Simulation summary

[ωB97X-D3(BJ)] gaseous PH2(NHtBu)⁺, doublet, cation of: (tert-butylamino)phosphine: P partial atomic charge (Hirshfeld) = 0.42 e, Hirshfeld charge on each terminal H atom bonded to the central P = 0.07 e, Hirshfeld charge on the tert-butylamido ligand = 0.44 e, Hirshfeld atomic spin population of phosphorus = 0.45, Hirshfeld spin population on each terminal H atom bonded to the central P = 0.04, Hirshfeld spin population on the tert-butylamido ligand = 0.45
[HSE06 on r2SCAN geometries] non-crystalline In-Zn oxide of metal composition In:Zn = 1:2, O atom (bonded to 1 In and 4 Zn; to 1 In and 3 Zn without the defect; 3.77 Å from the defect) at interstitial H (charge +1; as a hydroxyl; nearest metals Zn at 2.5 Å, Zn at 2.5 Å, In at 2.7 Å, In at 2.9 Å and Zn at 3.1 Å) (remark: such values missed their lab check; a learned potential made the glass; includes a lasting rearrangement of the glass): C_Q(¹⁷O) = 1.99 MHz